Formula & Space group & System & Functional & Remark & Result \\
\hline
orthorhombic Hf0.5Zr0.5O2 thin film between (111)-oriented TiN electrodes, with 5.6 additional oxygen atoms per square nanometer & - & Ti atom (bonded to 1 H at 1.74 Å and 5 N at 2.14 to 2.20 Å; bonded to the added H; 2.3 Å into the electrode from the electrode's outer plane that the polarization points towards) at interstitial H (2.6 Å into the electrode from the electrode's outer plane that the polarization points towards) in a stack & LAK ΔSCF on r2SCAN geometries & atoms' shifts narrowly missed their lab check; one small model of the interface; the oxide has a head-to-head domain wall & core-level Ti 2p binding-energy shift (relative to the same atom without the defect) -0.05 eV \\
anatase (TiO2) & - & magnesium on the titanium site, charge -2, atom: Ti with 6 O at 1.87 to 2.04 Å, 3.0 Å from the defect & HSE06 ΔSCF on r2SCAN geometries & such values missed their lab check, which had only other elements & core-level Ti 2p binding-energy shift (relative to the perfect crystal) -0.33 eV \\
TiN(001)/m-HfO2(010)/TiN(001) stack & - & Ti atom (bonded to 6 N at 1.90 to 2.33 Å; bonded to the added N; in the electrode's outer plane) at N on O's site (2.1 Å into the monoclinic HfO2(010) from the electrode's outer plane) in a stack & PBEsol ΔSCF on r2SCAN geometries & atoms' shifts narrowly missed their lab check; one small model of the interface; the stack has a lower, rebuilt form; includes a wider rearrangement of the stack; atoms move off their sites & core-level Ti 2p binding-energy shift (relative to the same atom without the defect) 0.34 eV; initial-state part of the Ti 2p shift (relative to the same atom without the defect) 0.09 eV; final-state (screening) part of the Ti 2p shift (relative to the same atom without the defect) 0.25 eV \\
tetragonal SrTiO3 & I4/mcm, tetragonal & pair made of a titanium monovacancy and an interstitial hydrogen atom, charge -3, atom: Ti with 6 O at 1.78 to 2.06 Å, 3.9 Å from the defect & PBEsol ΔSCF on r2SCAN geometries & such values missed their lab check, which had only other elements & core-level Ti 2p binding-energy shift (relative to the perfect crystal) -0.39 eV \\
monoclinic ZrO2(010) between TiN(001) electrodes with 5.5 more O per nm² & - & Ti atom (bonded to 5 N at 2.00 to 2.38 Å, 1 O at 2.20 Å and 1 Cl at 2.39 Å; bonded to the added Cl; in the electrode's outer plane) at Cl on O's site (2.1 Å into the monoclinic ZrO2(010) from the electrode's outer plane) in a stack & r2SCAN ΔSCF & atoms' shifts narrowly missed their lab check; one small model of the interface & core-level Ti 2p binding-energy shift (relative to the same atom without the defect) -0.65 eV \\
amorphous HfO2 and amorphous SiO2 between TiN(001) electrodes with 1.7 more O per nm² & - & Ti atom (bonded to 5 N at 1.91 to 2.21 Å; 2.0 Å from the defect's centre; in the electrode's outer plane against the amorphous HfO2) at an O vacancy (2.1 Å into the amorphous HfO2 from the electrode's outer plane) in a stack & r2SCAN ΔSCF & atoms' shifts narrowly missed their lab check; one small model of the interface; includes a wider rearrangement of the stack; atoms move off their sites & core-level Ti 2p binding-energy shift (relative to the same atom without the defect) -0.06 eV \\
monoclinic HfO2 & P21/c, monoclinic & pair made of titanium on the hafnium site and a native oxygen interstitial, charge -2, on the O site with 3 Hf at 2.04 to 2.14 Å, atom: Ti with 7 O at 1.88 to 2.41 Å, part of the defect & r2SCAN ΔSCF & such values missed their lab check, which had only other elements; less sure, as charge may have moved towards the hole & core-level Ti 2p binding-energy shift (relative to Ti on Hf's site at charge 0) -0.48 eV; final-state (screening) part of the Ti 2p shift (relative to Ti on Hf's site at charge 0) 0.03 eV \\